Formula  System  Functional  Remark  Result
cyclo[C(CH2CH3)CH2CH2CH2CH] adsorbed on Ni/Si-terminated NiSi(010) (axes b < a < c)  -  optB88-vdW//rev-vdW-DF2  the same calculation in rev-vdW-DF2 missed its lab check  adsorption energy (negative values indicate binding) -1.93 eV; E_f (vs. CH4(g), H2(g)) 3.94 eV
Ru(EtCp)2 adsorbed on Ru(0001), with a full layer of H in fcc hollows  coverage 0.99 per nm², intact  rev-vdW-DF2  not checked against measurements  E_ads (negative for stable adsorption) -0.84 eV
InMe3 adsorbed on amorphous Al2O3 with 7.2 OH per nm²  coverage 0.90 per nm², intact  r²SCAN+rVV10  not checked against measurements; one small patch, and a learned potential made the glass; the surface is metastable, as it has a lower form; at best metastable, as a reacted form is lower in r2SCAN+rVV10; a bond of the surface opens  E_ads (negative for stable adsorption) -1.33 eV
Mo(CO)6 on clean β-Mo2N(001)  coverage 0.69 per nm², intact  rev-vdW-DF2  the same calculation in r2SCAN+rVV10 missed its lab check; the surface is metastable, as it has a lower form; at best metastable, as a reacted form is lower in r2SCAN+rVV10  E_ads (negative for stable adsorption) -3.17 eV
Ti(OiPr)4 adsorbed on bare Co(0001)  coverage 0.68 per nm², intact  rev-vdW-DF2  the same calculation in r2SCAN+rVV10 missed its lab check  E_ads (negative for stable adsorption) -1.91 eV
SiH2Cl2 adsorbed on chlorinated rutile TiO2(110) with 2.6 terminal and 2.6 bridging Cl per nm²  coverage 0.87 per nm², intact  HSE06-D3//r²SCAN+rVV10  not checked against measurements; depends on the slab's thickness; at best metastable, as a reacted form is lower in r2SCAN+rVV10  E_ads (negative for stable adsorption) -0.89 eV
adsorbed Si2H6 on amorphous SiO2 at an OH coverage of 4.1 groups per nm²  coverage 0.69 per nm², intact  rev-vdW-DF2//r²SCAN+rVV10  the same calculation in r2SCAN+rVV10 missed its lab check; one small patch, and a learned potential made the glass; the surface is metastable, as it has a lower form  E_ads (negative for stable adsorption) -0.51 eV
MeOH adsorbed on bare C54-TiSi2(001)  coverage 0.64 per nm², intact  r²SCAN+rVV10  not checked against measurements; the thin slab distorts; the surface is metastable, as it has a lower form  E_ads (negative for stable adsorption) -1.18 eV
Pt(MeCp)Me3 adsorbed on Si(111), with one H on each top Si atom  coverage 0.87 per nm², intact  ωB97M-V//r²SCAN+rVV10  not checked against measurements  E_ads (negative for stable adsorption) -0.55 eV
AlMe2Cl adsorbed on fluorinated monoclinic HfO2(001), with 7.6 bridging F per nm²  coverage 0.95 per nm², intact  r²SCAN+rVV10  not checked against measurements; one of several forms of this termination; counts from the monomer, though the vapour can be largely dimers; the surface is metastable, as it has a lower form  E_ads (negative for stable adsorption) -2.15 eV
dicobalt hexacarbonyl tert-butylacetylene adsorbed on fluorinated monoclinic ZrO2(-111), with 18.0 F per nm²  coverage 0.75 per nm², intact  RPBE-D3//r²SCAN+rVV10  not checked against measurements; the surface is metastable, as it has a lower form  E_ads (negative for stable adsorption) -0.53 eV
AlCl3 on OH-terminated 4H-SiC(0001), all top-layer Si dangling bonds capped by OH  coverage 1.02 per nm², intact  rev-vdW-DF2//r²SCAN+rVV10  not checked against measurements; an idealized termination; counts from the monomer, though the vapour can be largely dimers  E_ads (negative for stable adsorption) -1.51 eV
MoOBr2 adspecies on the Si termination of Mo5Si3(110)  -  r²SCAN+rVV10//rev-vdW-DF2  the same calculation in rev-vdW-DF2 missed its lab check  adsorption energy (negative values indicate binding) -4.46 eV; formation energy taking Mo(s), HBr(g), H2O(g) and H2(g) as the reference states -3.67 eV
CH2CCH2 adspecies on the Al termination of RuAl(100)  -  rev-vdW-DF2  this method missed its lab check  adsorption energy (negative values indicate binding) -1.77 eV; E_f (vs. CH4(g), H2(g)) 2.94 eV
RuCp2 adsorbed on GaN(0001), with NH2 on three in four of the top Ga atoms and NH3 on the rest  coverage 0.95 per nm², intact  HSE06-D3//r²SCAN+rVV10  not checked against measurements; the slab has an unscreened polarization field  E_ads (negative for stable adsorption) -0.57 eV
TiCl4 adsorbed on fluorinated bixbyite Y2O3(111), with 9.3 F per nm²  coverage 0.52 per nm², intact  HSE06-D3//r²SCAN+rVV10  not checked against measurements; one of several forms of this termination  E_ads (negative for stable adsorption) -2.72 eV
MoF6 adsorbed on the H-precovered (7.3 nm⁻²), Si-terminated (112) surface of tetragonal MoSi2  1.24 nm² cell  RPBE//rev-vdW-DF2  the same calculation in rev-vdW-DF2 missed its lab check on clean surfaces; the surface itself rearranges; the layer rearranges into a higher form than its reference, and a lower one may exist; a ligand has nearly left the adsorbed molecule  adsorption energy (negative values indicate binding) -0.90 eV; ΔE_ads relative to the clean surface (positive = weaker adsorption) 1.02 eV
CO2 on CO-precovered Rh(111) (9.9 CO/nm²)  1.01 nm² cell  optB88-vdW//rev-vdW-DF2  the same calculation in rev-vdW-DF2 missed its lab check on clean surfaces  adsorption energy (negative values indicate binding) -0.36 eV; ΔE_ads relative to the clean surface (positive = weaker adsorption) -0.13 eV
SiMe3(OEt) adsorbed on Mo(110), with half a layer of O in threefold hollows (2×1)  coverage 0.89 per nm², intact  vdW-DF2  not checked against measurements; at best metastable, as a reacted form is lower in r2SCAN+rVV10  E_ads (negative for stable adsorption) -0.65 eV
AlH(N(CH3)2)2 adsorbed on the (110) surface of NiAl terminated by both Al and Ni  -  rev-vdW-DF2  this method missed its lab check  adsorption energy (negative values indicate binding) -2.67 eV; formation energy taking Al(s), CH4(g), NH3(g) and H2(g) as the reference states 0.98 eV
SiCl3N(CH3)2 on (010)-oriented ScSi with a mixed Sc/Si terminating layer (crystal axes chosen so that c < a < b)  -  rev-vdW-DF2  this method missed its lab check; some starts fell apart, so it may be short-lived  adsorption energy (negative values indicate binding) -0.98 eV; E_f vs. CH4(g), NH3(g), SiH4(g), HCl(g) and H2(g) -2.07 eV
PH3 adsorbed on the Ir (111) facet  -  r²SCAN+rVV10//rev-vdW-DF2  the same calculation in rev-vdW-DF2 missed its lab check; some starts fell apart, so it may be short-lived  adsorption energy (negative values indicate binding) -2.20 eV
MoOI4 adspecies on the Si termination of Mo3Si(110)  -  RPBE//rev-vdW-DF2  the same calculation in rev-vdW-DF2 missed its lab check  adsorption energy (negative values indicate binding) -2.20 eV; formation energy taking Mo(s), HI(g), H2O(g) and H2(g) as the reference states -3.10 eV
H2S/TiN(100) adsorption system with a bare substrate  coverage 0.86 per nm², intact  r²SCAN+rVV10  this method missed its lab check; the program warned about an electronic state  E_ads (negative for stable adsorption) -0.57 eV
PF3 adsorbed on Si-terminated IrSi(011) (axes b < a < c)  -  RPBE//rev-vdW-DF2  the same calculation in rev-vdW-DF2 missed its lab check  adsorption energy (negative values indicate binding) -0.71 eV; ΔE_form with HF, PH3 and H2 gases as the energy reference -1.72 eV
NbCl5 adsorbed on the hydrogen-terminated Si0.5Ge0.5(100) surface with a (2×1) dimer reconstruction and a single H on each dimer atom  coverage 0.82 per nm², intact  ωB97M-V//r²SCAN+rVV10  not checked against measurements; one random arrangement of the alloy  E_ads (negative for stable adsorption) -0.86 eV
HfCp2Me2 adsorbed on bare α-MoO3(010)  coverage 0.77 per nm², intact  rev-vdW-DF2//r²SCAN+rVV10  not checked against measurements; partly dissociated, with a bond stretched by over 18%; the gap nearly closes, so it's sensitive to the cell and method; at best metastable, as a reacted form is lower in r2SCAN+rVV10  E_ads (negative for stable adsorption) -1.25 eV
Si(nPr)(OMe)3 adsorbed on bare RuO2(110)  coverage 0.85 per nm², intact  vdW-DF2  the same calculation in r2SCAN+rVV10 missed its lab check  E_ads (negative for stable adsorption) -2.27 eV
Cl* on Al/Co-terminated CoAl(110)  -  optB88-vdW//rev-vdW-DF2  the same calculation in rev-vdW-DF2 missed its lab check  adsorption energy (negative values indicate binding) -3.75 eV; E_f (vs. HCl(g), H2(g)) -1.55 eV
NbCl4 adspecies on the Si termination of NbSi2(10-12)  -  r²SCAN+rVV10//rev-vdW-DF2  the same calculation in rev-vdW-DF2 missed its lab check  adsorption energy (negative values indicate binding) -2.84 eV; formation energy, ΔE_form, using solid Nb, HCl gas and H2 gas as references -5.58 eV
RhF5 on Al/Rh-terminated RhAl(110)  -  RPBE//rev-vdW-DF2  the same calculation in rev-vdW-DF2 missed its lab check  adsorption energy (negative values indicate binding) -6.04 eV; formation energy, ΔE_form, using solid Rh, HF gas and H2 gas as references 0.35 eV
hydrogen adatom on a clean tungsten (110) surface  coverage 0.88 per nm²  r²SCAN+rVV10  this method missed its lab check  E_ads (negative for stable adsorption) -3.22 eV; binding energy relative to ½ H2 (negative = more stable than ½ H2) -0.88 eV